| compound | symmetry | functional | remark | energy relative to the composition-weighted average of Ba₂Ag₅BiS₆ and Ba₂Ag₅BiSe₆ in their C2/m forms [meV per atom] |
|---|---|---|---|---|
| Ba2Ag5BiSe5S | Cm | optB86b-vdW | doubtful: it includes the strain energy of another functional's geometry | 3.34 |